Calculated properties

Task: estimate the DFT (r2SCAN) result for Sc6IrSe2 [P-62m].
Answer: number of 3d electrons per scandium atom in filled states 1.9, centre of gravity of the occupied Sc 3d states with respect to the Fermi energy -1.81 eV, number of 5d electrons per iridium atom in filled states 8.1, centre of gravity of the occupied Ir 5d states with respect to the Fermi energy -3.36 eV, number of 4p electrons per selenium atom in filled states 4.7 and centre of gravity of the occupied Se 4p states with respect to the Fermi energy -5.16 eV

Q: What does DFT (r2SCAN) give for GdOF [R-3m]?
A: The number of 5d electrons per gadolinium atom in filled states is 1.1, the mean energy of the filled gadolinium 5d states measured from the valence band edge is -2.49 eV, the number of 4f electrons per gadolinium atom in filled states is 7.1, the mean energy of the filled gadolinium 4f states measured from the valence band edge is -1.96 eV, the number of 2p electrons per oxygen atom in filled states is 4.9 and the mean energy of the filled oxygen 2p states measured from the valence band edge is -1.19 eV.